amorphous In-Ga-Zn oxide (In:Ga:Zn = 2:1:3), 12 Ga atoms, defect-free, quenched sample 7 by LAK on r2SCAN geometries (remark: such values missed their lab check; a learned potential made the glass) -> mean size of the quadrupole coupling C_Q of ⁷¹Ga (over all) 16.1 MHz, mean size of the quadrupole coupling C_Q of ⁷¹Ga (over the 11 bonded to 4 O) 15.7 MHz
amorphous gallium-zinc oxide (1:5 Ga:Zn), 12 Ga atoms, pristine, quenched model 4 by LAK on r2SCAN geometries (remark: such values missed their lab check; a learned potential made the glass) -> mean size of the quadrupole coupling C_Q of ⁷¹Ga (over all) 15.1 MHz
amorphous In-Ga-Zn-O (In:Ga:Zn = 3:1:1), 14 Ga atoms, pristine, quenched model 8 by LAK on r2SCAN geometries (remark: such values missed their lab check; a learned potential made the glass) -> mean size of the quadrupole coupling C_Q of ⁷¹Ga (over all) 15.5 MHz, mean size of the quadrupole coupling C_Q of ⁷¹Ga (over the 8 bonded to 4 O) 14.3 MHz, mean size of the quadrupole coupling C_Q of ⁷¹Ga (over the 5 bonded to 5 O) 16.9 MHz